First-principles data

[PBEsol+DMFT] Hf-Re-Rh compound Hf2ReRh (space group P4/mmm, no. 123): maximum PM-phase persistent d-shell moment = 0.031 μB, maximum equal-time d-shell moment = 1.219 μB, ratio of the quasiparticle effective mass to the band mass = 1.037
[PBEsol+DMFT] ZnCoCa2O2S2 (space group P3m1, no. 156): maximum PM-phase persistent d-shell moment = 2.802 μB, maximum equal-time d-shell moment = 2.842 μB
[PBEsol+DMFT] Mn6Si3Ge (space group R3m), at 3 GPa: maximum PM-phase persistent d-shell moment = 0.956 μB, maximum equal-time d-shell moment = 2.128 μB, ratio of the quasiparticle effective mass to the band mass = 2.303
[PBEsol+DMFT] Nb-Co compound NbCo2 (space group P63/mmc, no. 194), (10-10)-plane biaxial strain: -3%: maximum PM-phase persistent d-shell moment = 0.344 μB, maximum equal-time d-shell moment = 1.746 μB, ratio of the quasiparticle effective mass to the band mass = 1.417
[PBEsol+DMFT] Zr2V2PtSe10 (zirconium vanadium platinum selenide) (space group P3m1, no. 156): maximum PM-phase persistent d-shell moment = 1.309 μB, maximum equal-time d-shell moment = 2.121 μB, ratio of the quasiparticle effective mass to the band mass = 2.116
[PBEsol+DMFT] full-Heusler FeCo2Ge: maximum PM-phase persistent d-shell moment = 2.575 μB, maximum equal-time d-shell moment = 2.762 μB
[PBEsol+DMFT] Ta-Mn-Ni compound Ta5Mn4Ni (space group P4/mmm, no. 123), (001)-plane biaxial strain: +2%: maximum PM-phase persistent d-shell moment = 0.199 μB, maximum equal-time d-shell moment = 1.772 μB, ratio of the quasiparticle effective mass to the band mass = 1.255
[PBEsol+DMFT] RbMnP (rubidium manganese phosphide) (space group P4/nmm, no. 129) (remark: doubtful: the result may owe much to the strain of another method's geometry): maximum PM-phase persistent d-shell moment = 3.586 μB, maximum equal-time d-shell moment = 3.798 μB
[PBEsol+DMFT] MnCo4Te6 (manganese cobalt telluride) (space group R-3, no. 148), (0001)-plane biaxial strain: -3% (remark: not the ground state): maximum PM-phase persistent d-shell moment = 2.942 μB, maximum equal-time d-shell moment = 3.200 μB
[PBEsol+DMFT] TiPt3Al5 (space group Imm2): maximum PM-phase persistent d-shell moment = 0.204 μB, maximum equal-time d-shell moment = 1.587 μB, ratio of the quasiparticle effective mass to the band mass = 1.086
[PBEsol+DMFT] Hf-Ru-Co compound Hf4Ru3Co (space group Pmmm, no. 47): maximum PM-phase persistent d-shell moment = 0.560 μB, maximum equal-time d-shell moment = 1.510 μB, ratio of the quasiparticle effective mass to the band mass = 1.512
[PBEsol+DMFT] manganese ditelluride (MnTe2) (space group P-3m1, no. 164): maximum PM-phase persistent d-shell moment = 3.310 μB, maximum equal-time d-shell moment = 3.507 μB
[PBEsol+DMFT] Ni3AgSn2Sb (nickel silver tin antimonide) (space group Cm, no. 8), (100)-plane biaxial strain: +3%: maximum PM-phase persistent d-shell moment = 0.057 μB, maximum equal-time d-shell moment = 0.965 μB, ratio of the quasiparticle effective mass to the band mass = 1.237
[PBEsol+DMFT] Co2NiSi2 (cobalt nickel silicide) (space group R3m, no. 160): maximum PM-phase persistent d-shell moment = 0.126 μB, maximum equal-time d-shell moment = 1.355 μB, ratio of the quasiparticle effective mass to the band mass = 1.353
[PBEsol+DMFT] Cr-Pd-In compound CrPd6In (space group P4/mmm, no. 123), [100] axis strained uniaxially by +1%: maximum PM-phase persistent d-shell moment = 4.106 μB, maximum equal-time d-shell moment = 4.234 μB
[PBEsol+DMFT] Hf-Mn compound Hf4Mn (space group Ibam, no. 72), (001)-plane biaxial strain: +0.5%: maximum PM-phase persistent d-shell moment = 0.618 μB, maximum equal-time d-shell moment = 2.060 μB, ratio of the quasiparticle effective mass to the band mass = 1.241
[PBEsol+DMFT] Nb-Au compound Nb3Au (space group Pm-3n, no. 223): maximum PM-phase persistent d-shell moment = 0.193 μB, maximum equal-time d-shell moment = 1.757 μB, ratio of the quasiparticle effective mass to the band mass = 1.163
[PBEsol+DMFT] TiRhCoCu (space group F-43m): maximum PM-phase persistent d-shell moment = 0.431 μB, maximum equal-time d-shell moment = 1.570 μB, ratio of the quasiparticle effective mass to the band mass = 1.441
[PBEsol+DMFT] Cr7Se8 (chromium selenide) (space group C2/m, no. 12): maximum PM-phase persistent d-shell moment = 3.642 μB, maximum equal-time d-shell moment = 3.831 μB
[PBEsol+DMFT] inverse spinel nickel gallate (space group Imma, no. 74): maximum PM-phase persistent d-shell moment = 1.864 μB, maximum equal-time d-shell moment = 1.900 μB
[PBEsol+DMFT] CuSrBaO2F2 (space group Cmcm, no. 63): maximum PM-phase persistent d-shell moment = 0.075 μB, maximum equal-time d-shell moment = 0.682 μB, ratio of the quasiparticle effective mass to the band mass = 1.242
[PBEsol+DMFT] BaMnO3 (space group P-3m1) (remark: not the ground state): maximum PM-phase persistent d-shell moment = 2.978 μB, maximum equal-time d-shell moment = 3.179 μB
[PBEsol+DMFT] Hf3NbO8 (space group Cmmm), +2% uniaxial strain along [001], other dimensions held: maximum PM-phase persistent d-shell moment = 0.942 μB, maximum equal-time d-shell moment = 1.482 μB
[PBEsol+DMFT] Co-Pt compound Co7Pt (space group Fm-3m, no. 225), (001)-plane biaxial strain: +3%: maximum PM-phase persistent d-shell moment = 1.120 μB, maximum equal-time d-shell moment = 1.734 μB, ratio of the quasiparticle effective mass to the band mass = 2.681
[PBEsol+DMFT] La2Ir3RhGe4 (lanthanum iridium rhodium germanide) (space group P-4m2, no. 115): maximum PM-phase persistent d-shell moment = 0.040 μB, maximum equal-time d-shell moment = 1.192 μB, ratio of the quasiparticle effective mass to the band mass = 1.011
[PBEsol+DMFT] TiInTlKCl6 (space group R3, no. 146), (11-20)-plane biaxial strain: +1%: maximum PM-phase persistent d-shell moment = 1.007 μB, maximum equal-time d-shell moment = 1.393 μB
[PBEsol+DMFT] CrWN2 (chromium tungsten nitride) (space group Cm, no. 8): maximum PM-phase persistent d-shell moment = 2.322 μB, maximum equal-time d-shell moment = 2.774 μB
[PBEsol+DMFT] Mn-Co compound Mn2Co5 (space group R-3m, no. 166): maximum PM-phase persistent d-shell moment = 2.714 μB, maximum equal-time d-shell moment = 3.156 μB
[PBEsol+DMFT] HfCoSi (hafnium cobalt silicide) (space group Pnma, no. 62), applied [001]–[100] shear of +3.6%: maximum PM-phase persistent d-shell moment = 0.167 μB, maximum equal-time d-shell moment = 1.404 μB, ratio of the quasiparticle effective mass to the band mass = 1.208
[PBEsol+DMFT] Ti-Cr compound TiCr2 (space group Fd-3m, no. 227), [111] axis strained uniaxially by -2.4%: maximum PM-phase persistent d-shell moment = 0.141 μB, maximum equal-time d-shell moment = 1.984 μB, ratio of the quasiparticle effective mass to the band mass = 1.220
[PBEsol+DMFT] ruthenium metal (Ru), applied [1-100]–[0001] shear of +3.38%: maximum PM-phase persistent d-shell moment = 0.052 μB, maximum equal-time d-shell moment = 1.585 μB, ratio of the quasiparticle effective mass to the band mass = 1.185
[PBEsol+DMFT] Ru-Fe-Al compound Ru4FeAl3 (space group P4/mmm, no. 123), -2.25% [001] uniaxial strain, lateral dimensions fixed: maximum PM-phase persistent d-shell moment = 2.270 μB, maximum equal-time d-shell moment = 2.597 μB, ratio of the quasiparticle effective mass to the band mass = 1.619